Computed values

Formula & Space group & System & Theory & Remark & Hole mass (harmonic mean over directions) [m_e] \\
\hline
Lu$_{6}$TeO$_{12}$ & R$\bar{3}$ & fixed Bi$_{6}$TeO$_{12}$ cell & HLE16 & - & 4.229 \\
Sc$_{2}$Si$_{4}$O$_{11}$ & P$\bar{1}$ & +1.6% uniaxial strain parallel to [100] & r²SCAN+rVV10 & doubtful & 5.761 \\
K2CdGeTe4 & I-42m & - & r2SCAN meta-GGA & - & 0.668 \\
Ac2SiBr2 & P-3m1 & - & TASK & doubtful & 0.866 \\
C$_{4}$H$_{10}$Se & P1 & - & TM & - & 4.973 \\
GeSi13 & Cm & at 0.5 GPa & DFT-LDA & - & 0.217 \\
Rb$_{2}$LaYO$_{4}$ (rubidium lanthanum yttrium oxide) & P2/m & - & mBEEF & - & 1.223 \\
C$_{4}$H$_{10}$F$_{4}$GeS$_{2}$ & P2$_{1}$/c & under 4.5 GPa pressure & MS0 & doubtful & 6.829 \\
C$_{18}$H$_{12}$Br$_{4}$ & P$\bar{1}$ & (001) in-plane biaxial strain of +1.2% & r²SCAN+D3(BJ) & doubtful & 0.592 \\
SnAsO$_{4}$F & C2/m & - & DFT (PBEsol) & - & 2.671 \\
Ba$_{4}$Al$_{6}$O$_{12}$Te & I$\bar{4}$3m & fixed Sr$_{4}$Al$_{6}$O$_{12}$Te cell & DFT (PBEsol) & doubtful & 2.109 \\
Ga$_{4}$SnSb$_{2}$Se & I$\bar{4}$2m & - & r2SCAN meta-GGA & doubtful: the gap is so narrow that the bands may be inverted & 0.051 \\